{"compound": "clean Cu(111) surface after addition of 9.1 F/nm²", "system": "recoil ejection of F from the surface, kick along the outward normal to the F atom, which has 3 F-Cu bonds to the surface and is outermost, 0.66 nm² cell at 0 K", "method": "r2SCAN molecular dynamics", "remark": "this method missed its lab check on differences between elements' cohesive energies; from the kinematics of one elastic head-on hit from behind, so not a sputtering threshold", "minimum He ion energy to give the threshold recoil [eV]": 6.90, "minimum Ne ion energy to give the threshold recoil [eV]": 3.97, "minimum Ar ion energy to give the threshold recoil [eV]": 4.54, "minimum Kr ion energy to give the threshold recoil [eV]": 6.58, "minimum Xe ion energy to give the threshold recoil [eV]": 8.98, "minimum electron energy to give the threshold recoil [keV]": 33.3}
{"compound": "Si(110), with one H on each top Si atom, then modified (added HCl: 2.4 per nm²)", "system": "recoil ejection of Cl from the surface, kick along the outward normal to the Cl atom, which has 1 Cl-Si bond to the surface and lies 1.01 Å below the highest atom, 1.25 nm² cell at 0 K, one trajectory after a recoil of 9.322 eV", "method": "r2SCAN molecular dynamics", "force pulling the Cl back (at 61.87 fs) [eV/Å]": 1.71, "force pulling the Cl back (at 74.31 fs) [eV/Å]": 1.58, "force pulling the Cl back (at 89.17 fs) [eV/Å]": 0.97, "force pulling the Cl back (at 106.77 fs) [eV/Å]": 0.52, "force pulling the Cl back (at 126.57 fs) [eV/Å]": 0.20}
{"compound": "a shorted capacitor of polar (Pca21) Hf0.5Zr0.5O2 (001) between Si-ended CoSi2(001) electrodes", "system": "8 cation planes thick, ordered alloy, fluorite-type CoSi2 strained to fit the film, abrupt single-domain model, polarization counted from cubic fluorite, with 1/2 F added for each outermost cation at its top interface, polarized toward the top interface", "method": "PBEsol on r2SCAN+rVV10 geometries", "remark": "not checked against measurements; the electrode is strained by up to 5.1%", "shift of the top interface's electron barrier from the stoichiometric interface's [eV]": 0.00}
{"compound": "Ti₂CN", "space_group": "I4₁/amd, no. 141", "system": "interstitial Fe (Feᵢ) diffusion, an ordered alloy", "method": "optB86b-vdW on r2SCAN geometries", "remark": "not checked against measurements", "migration barrier (along [100]) [eV]": 0.28, "migration barrier (in all three dimensions) [eV]": 0.94, "solution energy at the highest saddle (against bulk Fe) [eV]": 6.14}